{"formula": "CsC2N5", "sg": "C2/c", "xc": "DFT (r2SCAN)", "bulk over shear modulus": 2.33, "longitudinal sound speed [km/s]": 2.92, "transverse sound speed [km/s]": 1.53, "mean sound speed [km/s]": 1.71, "Debye temperature [K]": 196, "minimum lattice thermal conductivity [W/(m K)]": 0.50}